near-interfacial H_i defect in an a-Al2O3/a-InGaZn4O7 stack, distance to interface 2 = 1.5 Å, in a-Al2O3, CN(O) = 1 at q = +1, CN(Al) = 2 at q = -1 by HISS (remark: one site in one model; shallow levels aren't counted; its depth differs with its charge) => stable charge state q for any E_F in the a-InGaZn4O7 gap 1 e